First-principles data

We ran DD-PBE0 on HSE06 geometries on a Sn-for-Hf substitution adjacent to an O self-interstitial (Sn_Hf–Oᵢ) in monoclinic HfO₂ [P2₁/c] (charge +1, spin 1/2, about C1 symmetry, nucleus: Hf with 8 O at 2.09 to 2.27 Å, 2.16 Å from the atom with the most spin) (remark: the isotropic part lacks core polarization) and found that its isotropic ¹⁷⁷Hf hyperfine coupling a is -15.8 MHz and its axial ¹⁷⁷Hf hyperfine coupling b (A∥ = a + 2b) is -0.49 MHz.
When the etch step (*NH)Si(CH3)3 + HF(g) + H2O(g) → *NH2 + H2O(g) + SiF(CH3)3(g) (HF breaking the last Si-N back bond, with H2O as the proton's relay) on OH-terminated SiO₂(101) (α-cristobalite, single silanols, 4.9 OH nm⁻²) (simulation cell of 1.63 nm²) is calculated with r2SCAN+rVV10 (remark: not checked against measurements; a proton is already shared or passed in the adsorbed state), the co-adsorption energy of both molecules before reaction (negative if bound) is -1.64 eV.